Simulation summary

GaPt4Pd2La2 [C2]
functional: DFT-r2SCAN
average bond length from Pt to its 10 closest atoms: 2.872 angstrom
average bond length from Pd to its 10 closest atoms: 2.900 angstrom